Calculated properties

the (11$\bar{2}$0) ordered PbS$_{0.6}$Se$_{0.4}$ surface [R$\bar{3}$m] (8.5 Å film) was studied in r2SCAN, where its E$_{vac}$ − E$_{CBM}$ equals 3.32 eV.

The (11-20) surface of Co3Ge2 [P-6m2] (7.9 Å film) was studied in PBE, where its magnetic moment per atom equals 0.55 μ_B/atom.

Within HSE06@PBE, anatase-type O$_{2}$Sn is found to have a theoretical direct band gap of 3.697 eV. As measured, O2Sn (P42/mnm) has a band gap of 3.6 eV (n-type).

the (11$\bar{2}$0) ordered In$_{0.5}$Ga$_{0.5}$Sb$_{0.5}$As$_{0.5}$ surface [P3m1] (8.7 Å film) was studied in HSE06, where its E$_{vac}$ − E$_{CBM}$ equals 3.70 eV.